Simulation summary

compound, system, method, remark, result
reaction Ru(C6H6)(chd)* → Ru(cyclo[CCHCHCHCHCH])(chd)* + H* on Ru(0001) precovered with 7.5 NH per nm², "1.59 nm² cell, chd: 1,3-cyclohexadiene", optB88-vdW//rev-vdW-DF2, the same calculation in rev-vdW-DF2 missed its lab check on clean surfaces' barriers, activation barrier relative to the adsorbed reactant 1.03 eV; TS energy vs. gas-phase reactant -0.02 eV
"loss of the cyclo-CCHCHCHCH ligand from Mo(cyclo-CCHCHCHCH)(CO)2(NO)* to the Mo(110) surface, leaving Mo(CO)2(NO)*", -, r2SCAN+rVV10//rev-vdW-DF2, "the same calculation in rev-vdW-DF2 missed its lab check; a ligand is bound by another atom than usual; the barrier may be far too high, as the path may not begin at the reactant's lowest pose; DFT didn't follow the whole path", activation barrier relative to the adsorbed reactant 3.03 eV